DFT results

monoclinic hafnia [P2_1/c, #14], copper in an interstitial position neighboring substitutional lutetium on the hafnium site (Cu_i–Lu_Hf), charge -1, spin 1/2, about C1 symmetry, nucleus: O with 1 Cu at 1.96 Å, 2 Hf at 2.07 to 2.11 Å and 1 Lu at 2.22 Å, 1.96 Å from the atom with the most spin
functional: DD-PBE0 on HSE06 geometries
remark: this charge is never the stable one
isotropic ¹⁷O hyperfine coupling a: -27.0 MHz
axial ¹⁷O hyperfine coupling b (A∥ = a + 2b): -12.3 MHz
quadrupole coupling eQVzz/h of ¹⁷O: -2.38 MHz
net spin on the atom (in its Voronoi cell): 0.074 electrons